First-principles data

1. Ca3Ag5 intermetallic in P-62m: r2SCAN bulk modulus 49 GPa
2. La5Au intermetallic in P4/mmm: r2SCAN bulk modulus 33 GPa
3. strontium rhodium titanium oxide (Sr3RhTi2O9) in P-3m1: r2SCAN bulk modulus 189 GPa
4. GeLa2Pt4Si3 in P-4m2: r2SCAN bulk modulus 150 GPa